Computed values

* amorphous-phase Ga2O3, Ga atom (neighbours O at 1.83, 1.90, 2.00 and 2.03 Å; nearest metal Ga at 2.74 Å; 1.71 Å from the defect) at an O vacancy (charge +1; the missing O was bonded to 3 Ga; nearest metals Ga at 1.7 Å, Ga at 1.7 Å, Ga at 1.8 Å, Ga at 3.7 Å and Ga at 3.7 Å): HSE06 on r2SCAN geometries (remark: not checked against measurements; a learned potential made the glass; this method's Ga and In couplings were 30 to 70% too small in two measured radicals; the isotropic part lacks core polarization; this form is never the stable one in HSE06) ⁶⁹Ga isotropic HFC constant 1127 MHz, principal ⁶⁹Ga hyperfine coupling constant of smallest magnitude 1084 MHz, intermediate-magnitude principal value of the ⁶⁹Ga hyperfine tensor 1087 MHz, principal value of A(⁶⁹Ga) with the largest magnitude 1210 MHz